Relaxed structures from a DFT study of the reaction H2(g) + Cl* → H* + HCl(g) (exchange with a surface group; the molecule's H atom bonds to the surface group's Cl atom, and the rest of the molecule stays on the surface) at a surface In atom on otherwise clean InAs(110)

They can include metastable forms and reference structures, such as a clean host or a free molecule. Learned potentials proposed many of the starting structures, and made any amorphous part.

A slab (As30ClH15In30), relaxed in r2SCAN+rVV10 with the first 24 atoms held:
76
Lattice="12.9031 0 0 0 12.1652 0 0 0 25" pbc="T T F"
H 0 1.01 6
H 4.301 1.01 6
H 8.602 1.01 6
H 0 7.093 6
H 4.301 7.093 6
H 8.602 7.093 6
H 2.151 3.679 6.18
H 6.452 3.679 6.18
H 10.753 3.679 6.18
H 2.151 9.761 6.18
H 6.452 9.761 6.18
H 10.753 9.761 6.18
In 0 0 7.429
In 4.301 0 7.429
In 8.602 0 7.429
As 2.151 4.562 7.429
As 6.452 4.562 7.429
As 10.753 4.562 7.429
In 0 6.083 7.429
In 4.301 6.083 7.429
In 8.602 6.083 7.429
As 2.151 10.645 7.429
As 6.452 10.645 7.429
As 10.753 10.645 7.429
In 2.152 2.938 9.515
In 6.447 2.95 9.537
In 10.755 2.95 9.538
In 2.159 9.038 9.544
In 6.449 9.032 9.535
In 10.745 9.033 9.534
As -0.001 1.42 9.61
As 4.302 1.418 9.613
As 8.602 1.434 9.6
As 0.001 7.519 9.599
As 4.301 7.505 9.609
As 8.599 7.506 9.609
As 2.155 4.448 11.678
As 6.454 4.43 11.729
As 10.749 4.437 11.731
In 4.317 5.968 11.729
In 8.597 5.972 11.73
In 12.897 5.967 11.7
As 6.466 10.515 11.724
As 10.735 10.522 11.718
In 4.309 12.035 11.727
In 12.9 12.033 11.72
In 8.598 12.074 11.72
As 2.153 10.503 11.752
In 2.161 2.876 13.803
As 12.9 7.556 13.816
As 4.329 1.405 13.885
As 12.88 1.423 13.863
As 8.576 1.455 13.865
As 4.319 7.48 13.864
As 8.592 7.503 13.885
In 10.729 9.061 13.946
In 6.429 3.016 13.986
In 10.736 2.963 13.954
In 2.198 9.035 13.998
In 6.434 9.048 13.952
In 8.589 11.631 15.546
In 8.577 5.542 15.606
In 12.708 5.663 15.559
In 0.008 11.604 15.554
In 4.307 11.587 15.592
As 2.192 4.589 15.822
In 4.55 5.942 15.983
As 6.473 4.214 16.336
As 10.721 4.223 16.315
As 2.143 10.325 16.315
As 6.469 10.313 16.288
As 10.744 10.342 16.265
H 2.039 3.657 17.001
H 0.739 7.286 17.738
H 0.002 7.41 17.784
Cl 4.163 7.363 17.866

A slab (As30ClH15In30), relaxed in r2SCAN+rVV10 with the first 24 atoms held:
76
Lattice="12.9031 0 0 0 12.1652 0 0 0 25" pbc="T T F"
H 0 1.01 6
H 4.301 1.01 6
H 8.602 1.01 6
H 0 7.093 6
H 4.301 7.093 6
H 8.602 7.093 6
H 2.151 3.679 6.18
H 6.452 3.679 6.18
H 10.753 3.679 6.18
H 2.151 9.761 6.18
H 6.452 9.761 6.18
H 10.753 9.761 6.18
In 0 0 7.429
In 4.301 0 7.429
In 8.602 0 7.429
As 2.151 4.562 7.429
As 6.452 4.562 7.429
As 10.753 4.562 7.429
In 0 6.083 7.429
In 4.301 6.083 7.429
In 8.602 6.083 7.429
As 2.151 10.645 7.429
As 6.452 10.645 7.429
As 10.753 10.645 7.429
In 2.154 2.94 9.52
In 10.757 2.947 9.535
In 6.445 2.951 9.537
In 2.162 9.039 9.544
In 6.444 9.034 9.538
In 10.744 9.033 9.535
As 0.003 1.418 9.612
As 4.302 1.416 9.615
As 8.6 1.437 9.596
As 0.002 7.522 9.597
As 4.301 7.504 9.61
As 8.596 7.507 9.608
As 6.452 4.432 11.725
As 10.75 4.436 11.724
As 2.155 4.451 11.684
In 4.316 5.971 11.735
In 8.599 5.97 11.726
In 12.896 5.969 11.695
As 6.465 10.52 11.723
As 10.738 10.526 11.716
In 0.002 12.034 11.722
In 4.306 12.039 11.734
In 8.6 12.075 11.712
As 2.155 10.501 11.751
In 2.164 2.888 13.817
As 12.894 7.564 13.813
As 4.326 1.41 13.893
As 12.887 1.426 13.867
As 8.575 1.457 13.854
In 10.736 2.957 13.943
As 4.319 7.48 13.871
As 8.589 7.505 13.881
In 10.72 9.066 13.944
In 6.43 3.019 13.981
In 2.199 9.035 13.997
In 6.432 9.053 13.952
In 12.699 5.651 15.526
In 8.588 11.638 15.538
In 8.577 5.539 15.594
In 0.01 11.605 15.554
In 4.307 11.585 15.595
As 2.189 4.608 15.839
In 4.565 5.94 15.99
As 6.481 4.204 16.332
As 10.72 4.22 16.304
As 2.142 10.32 16.316
As 6.473 10.316 16.288
As 10.74 10.351 16.261
H 2.01 3.653 16.996
Cl 4.279 7.393 17.866
H 4.108 3.791 19.03
H 3.985 4.522 19.098

A slab (As30ClH15In30), relaxed in r2SCAN+rVV10 with the first 24 atoms held:
76
Lattice="12.9031 0 0 0 12.1652 0 0 0 25" pbc="T T F"
H 0 1.01 6
H 4.301 1.01 6
H 8.602 1.01 6
H 0 7.093 6
H 4.301 7.093 6
H 8.602 7.093 6
H 2.151 3.679 6.18
H 6.452 3.679 6.18
H 10.753 3.679 6.18
H 2.151 9.761 6.18
H 6.452 9.761 6.18
H 10.753 9.761 6.18
In 0 0 7.429
In 4.301 0 7.429
In 8.602 0 7.429
As 2.151 4.562 7.429
As 6.452 4.562 7.429
As 10.753 4.562 7.429
In 0 6.083 7.429
In 4.301 6.083 7.429
In 8.602 6.083 7.429
As 2.151 10.645 7.429
As 6.452 10.645 7.429
As 10.753 10.645 7.429
In 2.151 2.937 9.516
In 6.448 2.949 9.536
In 10.754 2.949 9.537
In 2.16 9.038 9.544
In 6.449 9.033 9.536
In 10.745 9.033 9.534
As -0.001 1.419 9.611
As 4.302 1.417 9.614
As 8.601 1.433 9.6
As 0.001 7.521 9.598
As 4.302 7.506 9.608
As 8.599 7.507 9.609
As 6.453 4.43 11.726
As 10.748 4.438 11.727
As 2.155 4.45 11.678
In 4.317 5.97 11.728
In 8.595 5.973 11.73
In 12.896 5.967 11.698
As 6.463 10.513 11.727
As 10.737 10.524 11.717
In 0 12.034 11.723
In 4.307 12.037 11.731
In 8.596 12.069 11.718
As 2.154 10.501 11.753
In 2.166 2.892 13.812
As 12.897 7.559 13.818
As 4.325 1.407 13.89
As 12.89 1.426 13.866
As 8.577 1.453 13.858
In 10.739 2.956 13.943
As 4.318 7.471 13.87
As 8.59 7.503 13.886
In 10.725 9.064 13.945
In 6.43 3.012 13.98
In 2.202 9.032 14
In 6.429 9.046 13.958
In 12.694 5.647 15.535
In 8.588 11.634 15.544
In 8.575 5.536 15.6
In 0.008 11.603 15.554
In 4.305 11.586 15.597
As 2.187 4.606 15.842
In 4.563 5.936 15.993
As 6.479 4.2 16.332
As 10.717 4.212 16.308
As 2.141 10.32 16.316
As 6.47 10.316 16.29
As 10.742 10.344 16.264
H 2.021 3.653 17.002
Cl 4.284 7.398 17.861
H 4.11 3.918 19.261
H 4.028 4.657 19.25

A slab (As30H14In30), relaxed in r2SCAN+rVV10 with the first 24 atoms held:
74
Lattice="12.9031 0 0 0 12.1652 0 0 0 25" pbc="T T F"
H 0 1.01 6
H 4.301 1.01 6
H 8.602 1.01 6
H 0 7.093 6
H 4.301 7.093 6
H 8.602 7.093 6
H 2.151 3.679 6.18
H 6.452 3.679 6.18
H 10.753 3.679 6.18
H 2.151 9.761 6.18
H 6.452 9.761 6.18
H 10.753 9.761 6.18
In 0 0 7.429
In 4.301 0 7.429
In 8.602 0 7.429
As 2.151 4.562 7.429
As 6.452 4.562 7.429
As 10.753 4.562 7.429
In 0 6.083 7.429
In 4.301 6.083 7.429
In 8.602 6.083 7.429
As 2.151 10.645 7.429
As 6.452 10.645 7.429
As 10.753 10.645 7.429
In 2.153 2.941 9.52
In 10.757 2.946 9.533
In 6.447 2.951 9.535
In 2.165 9.033 9.539
In 6.444 9.028 9.533
In 10.746 9.034 9.535
As 0.004 1.42 9.612
As 4.302 1.42 9.612
As 8.6 1.435 9.597
As 0.003 7.521 9.598
As 4.303 7.497 9.618
As 8.599 7.507 9.608
As 6.455 4.433 11.72
As 10.75 4.428 11.727
As 2.155 4.454 11.682
In 8.602 5.967 11.724
In 12.892 5.966 11.696
As 2.156 10.502 11.743
As 6.463 10.518 11.718
As 10.74 10.529 11.717
In 0.005 12.037 11.723
In 4.307 12.04 11.727
In 8.597 12.073 11.715
In 4.318 5.973 11.754
In 2.171 2.909 13.824
As 12.9 7.555 13.815
As 4.326 1.42 13.878
As 12.899 1.427 13.872
As 8.56 1.454 13.859
In 10.733 2.942 13.944
As 4.321 7.447 13.911
As 8.59 7.501 13.879
In 6.421 9.034 13.931
In 10.725 9.053 13.933
In 6.42 3.039 13.987
In 2.215 9.018 13.971
In 12.712 5.63 15.523
In 0.01 11.594 15.545
In 8.596 11.627 15.532
In 8.571 5.53 15.591
In 4.309 11.596 15.573
As 2.217 4.623 15.85
In 4.561 6.051 16.151
As 6.452 4.237 16.32
As 10.719 4.215 16.297
As 2.153 10.315 16.289
As 6.467 10.313 16.263
As 10.744 10.335 16.257
H 2.005 3.656 16.994
H 4.307 7.048 17.544
